Calculated properties

amorphous indium gallium zinc oxide with an atomic ratio of In:Ga:Zn = 1:2:1, Ga atom (bonded to 4 O; 3.38 Å from the defect) at interstitial H (charge +1; as a hydroxyl; nearest metals Zn at 2.4 Å, Ga at 2.4 Å, In at 2.6 Å, In at 2.6 Å and In at 2.7 Å) | r²SCAN (remark: not checked against measurements; a learned potential made the glass; without the cell's charged background, about 0.2 eV higher per unit of positive charge; with the core hole its sign may differ) | Ga 1s binding energy shift without final-state effects, relative to the Ga average in the defect-free film: 0.61 eV | Ga 1s BE shift (initial state only, same atom, defective minus pristine): 0.17 eV
a-In-Ga-O (cation ratio In:Ga = 1:5), Ga atom (bonded to 4 O; 3.32 Å from the defect) at interstitial H (charge -1; as a hydroxyl; nearest metals Ga at 2.4 Å, Ga at 2.5 Å, Ga at 2.5 Å, Ga at 2.7 Å and Ga at 2.8 Å) | r²SCAN (remark: not checked against measurements; a learned potential made the glass; metals trap two of the electrons, and in HSE06 such forms are almost never as stable as charge +1; without the cell's charged background, about 0.2 eV higher per unit of positive charge; with the core hole its sign may differ) | Ga 1s binding energy shift without final-state effects, relative to the Ga average in the defect-free film: 0.03 eV | Ga 1s BE shift (initial state only, same atom, defective minus pristine): -0.44 eV
a-Ga-Zn-O (cation ratio Ga:Zn = 1:1), Ga atom (neighbours O at 1.87, 1.88 and 1.90 Å; H at 1.54 Å; nearest metal Zn at 3.08 Å; 1.54 Å from the defect) at an O vacancy holding two H (charge 0; as two H on metals; the missing O was bonded to 2 Ga and 1 Zn; nearest metals Ga at 1.8 Å, Ga at 2.1 Å, Zn at 2.1 Å, Ga at 3.5 Å and Zn at 3.7 Å) | r²SCAN (remark: not checked against measurements; a learned potential made the glass; with the core hole its sign may differ) | Ga 1s binding energy shift without final-state effects, relative to the Ga average in the defect-free film: 0.21 eV | Ga 1s BE shift (initial state only, same atom, defective minus pristine): 0.00 eV
amorphous indium gallium zinc oxide with an atomic ratio of In:Ga:Zn = 1:4:1, Ga atom (bonded to 4 O; 3.99 Å from the defect) at an O vacancy holding one H (charge +1; as H on metal; the missing O was bonded to 1 In and 2 Ga; nearest metals Ga at 1.8 Å, Ga at 1.9 Å, In at 2.4 Å, Ga at 3.2 Å and Ga at 3.5 Å) | r²SCAN (remark: not checked against measurements; a learned potential made the glass; without the cell's charged background, about 0.2 eV higher per unit of positive charge; with the core hole its sign may differ) | Ga 1s binding energy shift without final-state effects, relative to the Ga average in the defect-free film: 0.38 eV | Ga 1s BE shift (initial state only, same atom, defective minus pristine): 0.11 eV